Simulation summary

When the gas-phase ligand exchange NbF5 + SiCl4 → NbClF4 + SiCl3F is calculated with transition-state theory with Eckart tunneling on PBE0-D3(BJ)//ωB97X-D3(BJ) (remark: not checked against measurements), the log₁₀ of the rate coefficient in cm³ molecule⁻¹ s⁻¹ at 100 °C in the high-pressure limit is -23.9, the log₁₀ of the rate coefficient in cm³ molecule⁻¹ s⁻¹ at 200 °C in the high-pressure limit is -21.9, the log₁₀ of the rate coefficient in cm³ molecule⁻¹ s⁻¹ at 300 °C in the high-pressure limit is -20.6 and the log₁₀ of the rate coefficient in cm³ molecule⁻¹ s⁻¹ at 400 °C in the high-pressure limit is -19.6.

When the aqueous equilibrium [In(H2O)6]³⁺ + C6H5O⁻ ⇌ [In(C6H5O)(H2O)5]²⁺ + H2O (ligand, in any protonation state: phenolate) is calculated with PBE0-D3(BJ)/SMD//B3LYP-D4 with 12 explicit outer waters (remark: the same calculation in ωB97M-V/SMD missed its lab check; the method's mean absolute error on like measurements is 2.2 log units), the base-10 logarithm of the binding constant K at 25 °C is 6.7.

When the reaction AlH3(N(CH3)3)* → AlH2(N(CH3)3)* + H* on Ir(111) precovered with 11.6 F per nm² (cell cross-section 1.03 nm^2) is calculated with RPBE//rev-vdW-DF2 (remark: the saddle has no imaginary mode on a rigid slab), the apparent activation energy relative to the gas-phase reactant is -5.02 eV.

We ran optB88-vdW//r2SCAN+rVV10 on the reaction O-H* + B2H6 → O-B2H5* + H2 on amorphous Al2O3 with 7.2 OH per nm² (1.11 nm² cell) (remark: not checked against measurements; one patch of a glass that a learned potential made; other bonds change too; the slab has a lower form) and found that its E(adsorbed products) − E(separated reactants) is -0.84 eV, its reaction energy from the separated reactants to the separated products is -0.71 eV and its E_des of the gaseous product is 0.13 eV.

We ran ωB97M(2)//PBE0-D3(BJ) on the gas-phase reaction AlMe2(SiCl3) → AlMe2 + SiCl3 (remark: not checked against measurements) and found that its bond dissociation enthalpy (BDE) at 298 K is 311.9 kJ mol⁻¹.

When an O atom (bonded to 4 In; 3.31 Å from the defect) at interstitial H (charge -1; as a hydroxyl; nearest metals In at 2.3 Å, In at 2.7 Å, Zn at 2.8 Å, In at 2.8 Å and Zn at 3.0 Å) in amorphous indium zinc oxide with an atomic In:Zn ratio of 1:1 is calculated with LAK on r2SCAN geometries (remark: such values missed their lab check; a learned potential made the glass; it may ionize in a larger cell; metals trap two of the electrons, and in HSE06 such forms are almost never as stable as charge +1; includes a lasting rearrangement of the glass), the ¹⁷O C_Q is -1.35 MHz.

We ran r²SCAN on an O atom (bonded to 3 In and 1 Ga; 2.72 Å from the defect) at interstitial H (charge -1; as a hydroxyl; nearest metals Zn at 2.3 Å, Zn at 2.4 Å, Ga at 2.5 Å, Ga at 2.6 Å and In at 2.6 Å) in amorphous multicomponent oxide with In, Ga and Zn cations in a mole ratio of 3:1:1 (remark: not checked against measurements; a learned potential made the glass; it may ionize in a larger cell; metals trap two of the electrons, and in HSE06 such forms are almost never as stable as charge +1; without the cell's charged background, about 0.2 eV higher per unit of positive charge; with the core hole its sign may differ) and found that its initial-state contribution to the O 1s binding energy shift from the average over O atoms in the defect-free film is 0.66 eV and its O 1s binding energy shift without final-state effects, relative to the same atom in the absence of the defect is 0.02 eV.

When the etch step (*N)3SiF + HCl(g) → (*N)2SiClF + *NH (HCl breaking the Si-N back bond) on a-Si3N4 surface at coverages of 4.3 nm⁻² for NH2 and 4.3 nm⁻² for NH (Si site with initial bond lengths Si-F 1.61 Å and Si-N 1.74, 1.74, 1.75 Å, breaking the 1.74 Å bond, 1.16 nm² cell) is calculated with r2SCAN+rVV10 (remark: its edge-sharing tetrahedra may be unusually reactive; one patch of a glass that a learned potential made; one site of one small amorphous model; the surface is metastable, as it has a lower form), the shift in the cell's outward dipole moment in the adsorbed-product state, referenced to the surface before the step is -0.17 e Å.

When As_Si–V_Si in elemental silicon (ground-state structure at each charge state q) is calculated with HSE06, the relaxation volume in charge state +1 with the Fermi level at the valence band maximum is -11.6 Å³, the relaxation volume for q = +1, E_F at the CBM is -14.5 Å³, the lowest (most negative or least positive) strain derivative of the formation energy among defect orientations, (001) biaxial tension, charge state +1, Fermi level at the valence band maximum is 43 meV/%, the maximum dE_f/dε over defect orientations for biaxial tensile strain in the (001) plane, q = +1, E_F at the VBM is 183 meV/%, the strain derivative of the defect formation energy for uniaxial stress along [110] (tensile strain positive), charge state +1, E_F at the VBM, minimum over defect orientations is -21 meV/% and the max. dE_f/dε over orientations (uniaxial stress ∥ [110], tensile ε > 0, q = +1, E_F = E_VBM) is 172 meV/%.

When L12 TiPd3 (r2SCAN-optimized geometry) is calculated with r2SCAN + Boltzmann transport with a constant mean free path (remark: this method missed its lab check; the mean Hall coefficient's sign depends on the scattering that is assumed), the normal Hall coefficient at 295 K (low field, negative for n-type conduction) is -10.3 ×10⁻¹⁰ m³/C.

When HP-LaPtSn (r2SCAN-optimized geometry) is calculated with r²SCAN, the v_F (Fermi-surface average) is 4.06 ×10⁵ m/s.

When a polar tetragonal (P4mm) PbTiO3(001) slab between the (001) faces of two short-circuited platinum electrodes (17 cation planes thick, ending in PbO, fcc Pt strained to fit the film, abrupt single-domain model) is calculated with RPBE on r2SCAN+rVV10 geometries (remark: not checked against measurements), the E_z in the film (+z along the out-of-plane polarization) is -1.2 MV/cm.

When a surface Cu atom (bonded to 9 Cu, and to S of the adsorbate; 0.1 Å above the adsorbate-free surface's top heavy atom; one of 3 alike) beside reacted COS (split into CO (on Cu) and S (on Cu)) on pristine copper (111) substrate (surface coverage 1.14 nm⁻²) is calculated with r2SCAN on r2SCAN+rVV10 geometries (remark: other products may be lower), the net Bader charge of the copper atom in the ground state is 0.12 e, the net Bader charge of the core-ionized copper atom, core-hole charge included is 0.62 e and the difference between the highest and lowest initial-state Cu 2p3/2 shifts of like atoms is 0.08 eV.

When the dissociative (e,2e) reaction of gas-phase Ru(O2CH)3 leading to neutral Ru(O2CH)2 and structurally rearranged O2CH⁺ is calculated with r2SCAN-D4//ωB97X-D3(BJ) (remark: not checked against measurements), the thermochemical threshold E_th(0 K) is 11.12 eV.

We ran HSE06 on Cl on O's site next to interstitial O in monoclinic ZrO2 in P21/c (in its lowest form at each charge) (remark: not checked against measurements) and found that its relaxation volume in charge state -1 with the Fermi level at the valence band maximum is 7.1 Å³, its relaxation volume for q = -1, E_F at the CBM is 7.7 Å³, its strain derivative of the defect formation energy, dE_f/dε, for biaxial tension in the (001) plane, q = -1, E_F at the VBM is -147 meV/% and its formation energy strain slope, uniaxial tension ∥ [100], q = -1, E_F − E_VBM = 0 is -16 meV/%.

We ran GGA-PBEsol on polar orthorhombic HfO2 (space group 29) with cation-site In at 6.25% and compensating O vacancies on 1.56% of the O sublattice (Hf30In2O63 SQS (one configuration), (111) film, in-plane strain -2% biaxial, single domain, long axis labelled 1, polarization axis labelled 3 with its sense taken from the fluorite parent) (remark: not checked against measurements) and found that its elastic modulus C11 is 411 GPa, its elastic modulus C22 is 399 GPa, its elastic modulus C33 is 396 GPa, its elastic modulus C23 is 143 GPa, its elastic modulus C13 is 139 GPa and its elastic modulus C12 is 175 GPa.

We ran r²SCAN on an O atom (bonded to 1 Ga and 3 Zn at 1.85 to 2.08 Å) in amorphous multicomponent oxide with In, Ga and Zn cations in a mole ratio of 3:1:2 (pristine, quenched model 3) (remark: such values missed their lab check; a learned potential made the glass) and found that its ¹⁷O C_Q is 2.02 MHz and its quadrupole asymmetry parameter η is 0.66.

We ran rev-vdW-DF2 on the band of the antisymmetric C-H stretch of CH3 bonded to Si (4 modes per cell) at the reacting site after the step O-H* + SiMe3Cl → O-SiMe2Cl* + CH4 on α-cristobalite SiO2(101) with a single-silanol density of 4.9 nm⁻² (supercell cross-section 1.6 nm²) (remark: the product may have lower forms) and found that its average length of the stretching bonds is 1.102 Å.

When one Pt atom on free-standing monolayer 1H-MoS2 with one Mo vacancy is calculated with HSE06+rVV10 on r2SCAN+rVV10 geometries (remark: not checked against measurements; leaving the opening costs more), the barrier to cross the sheet from its most stable binding site is 1.02 eV.

When one He atom in Nb2O5 glass (site of lowest insertion energy in one supercell, nearest atom of the unperturbed glass 2.65 Å from its center, tightest contact He–O 2.68 Å, thermal motion neglected) is calculated with r2SCAN+rVV10 (remark: a learned potential made the glass), the highest harmonic frequency of the guest (host atoms fixed) is 230 1/cm, the 2nd highest harmonic vibrational wavenumber of the guest in the rigid glass is 160 1/cm and the 3rd largest harmonic wavenumber of the guest species with the host immobilized is 110 1/cm.

When an ordered monolayer of the carboxylic acid C3H6O2 (R-COOH → RCOO* + ½ H2, R = ethyl) on pristine (0001) facet of Co (Γ = 5.44 molecules nm⁻², 2/cell) is calculated with rev-vdW-DF2 (remark: this kind of calculation missed its lab check), the monolayer thickness d between the uppermost atoms of the uncoated substrate and of the molecules, neglecting H is 4.9 Å.

We ran B2GP-PLYP-D3(BJ)//ωB97X-D3(BJ) on the gas-phase ion-pair dissociation e⁻ + YOF → YO⁺ + F⁻ + e⁻ (remark: not checked against measurements) and found that its thermochemical threshold E_th(0 K) is 8.62 eV.

When the reaction HfH2* + 2 F* → Hf vacancy + HfH2F2(g) at a top Hf atom (originally bonded to 6 F) on amorphous HfF4 (1.39 nm² cell) is calculated with r2SCAN+rVV10 (remark: not checked against measurements; one site of one small amorphous model), the desorption energy of the etching product is 3.23 eV.

We ran RPBE//r2SCAN+rVV10 on the etch step *Zn + *OH + HF(g) → *Zn-F + H2O(g) (HF turning OH into H2O; once the site has reacted with 1 HF) on bare (10-10)-oriented wurtzite ZnO surface (supercell cross-section 1.34 nm²) (remark: not checked against measurements) and found that its reaction energy from separated reactants to separated products is -0.29 eV.

When tetragonal (P42/nmc) ZrO2 with Se on 1.56% of the anion sites (unstrained Zr32O63Se supercell) is calculated with r2SCAN+rVV10 (remark: the tetragonal cell is distorted, and is tetragonal only on average), the crystal density is 6.029 g/cm³.

When wz-AlN:Be,Zr with 8.33% Be and 8.33% Zr as percentages of all cation sites (σ = 0, monodomain, single SQS configuration, Al40Be4Zr4N48) is calculated with GGA-PBEsol (remark: the same calculation in r2SCAN+rVV10 missed its lab check), the piezoelectric strain coefficient d33 is 10.9 pm/V, the piezoelectric strain coefficient d31 is -4.2 pm/V, the piezoelectric strain coefficient d15 is -3.2 pm/V and the thin-film piezoelectric coefficient d33,f along c, substrate-clamped is 7.43 pm/V.

When the Sn_Hf defect in baddeleyite-type hafnium(IV) oxide is calculated with r²SCAN, the QTAIM charge of the Sn atom with the defect in the 0 charge state is 2.59 e and the QTAIM charge of the Sn atom with the defect in the -2 charge state is 1.54 e.

When the gas-phase dissociative electron attachment e⁻ + SiMe3(NHMe) → SiMe3⁻ + NHMe is calculated with B2GP-PLYP-D3(BJ)//ωB97X-D3(BJ) (remark: not checked against measurements), the thermochemical threshold E_th(0 K) is 3.53 eV.

When cleavage of fluorine from surface-bound SiCl2F2, with SiCl2F and F both staying adsorbed, on CoSi2(111) terminated by silicon is calculated with harmonic transition-state theory on RPBE//rev-vdW-DF2, the log10 of the reverse reaction rate per site in s⁻¹ at unit coverages and 300 °C is -0.6 and the log10 of the reactive sticking probability at 300 °C is -17.6.

When C15 LaOs2 in Fd-3m, cubic (r2SCAN-optimized geometry) is calculated with HSE06, the v_F (Fermi-surface average) is 5.11 ×10⁵ m/s.

When interstitial F next to interstitial H in InGaZnO4 in P2/m (with its cations ordered, net spin 1 μB at charge +1 and 0 μB at charge 0) is calculated with DD-r2SCAN (remark: the same atoms are lower as another defect), the (+/0) defect level above the top of the valence band is 1.16 eV and the (+/0) defect level below the bottom of the conduction band is 2.92 eV.

When the O_i defect in diarsenic triselenide in C2/m, monoclinic (μ_i = μ_i(pure element) for every species) is calculated with rev-vdW-DF2 with HSE06 band edges (remark: a lower state may be missing; not checked against measurements), the midgap formation energy is -0.64 eV and the q minimizing the formation energy E_f(q) at E_F = E_g/2 above the VBM is 0.00 e.